First-principles data

Q: What does HSE06 on r2SCAN geometries give for an O atom (bonded to 1 Ga and 2 Zn; 2.91 Å from the defect) at an O vacancy holding two H (charge 0; as two H on metals; the missing O was bonded to 2 In and 1 Zn; nearest metals In at 2.0 Å, Zn at 2.1 Å, In at 2.1 Å, Zn at 3.6 Å and Zn at 3.6 Å) in InGaZnO4 in a low-density amorphous state at 5.53 g/cm³ (remark: such values missed their lab check; a learned potential made the glass)?
A: The quadrupole coupling C_Q of ¹⁷O is 5.27 MHz.